Computed values

According to PBEsol, Zr2InGa [P4/mmm] has a C13 of 77.83 GPa, a C33 of 176.8 GPa, a C44 of 85.28 GPa, a Hill-averaged Poisson ratio of 0.289, a vL (polycrystal) of 4.853 km/s and a shear sound speed (polycrystalline) of 2.645 km/s.
According to PBEsol, ZrNiSi [Pnma] has a theoretical bandgap of 0.00 eV.
According to MACE-MPA-0 (machine-learned potential), Ba2Zn4BiP3 [C222] (remark: doubtful: it relaxed to a cell whose proportions differ from the given one's by over 8%) has a cell volume per atom of 22.6 Å³ per atom.
At the r2SCAN+D3(BJ) level, KNa4CuO2Se [P4/mmm] (remark: without LO-TO splitting) shows a highest phonon wavenumber at q = 0 (without LO–TO splitting) of 671 cm-1.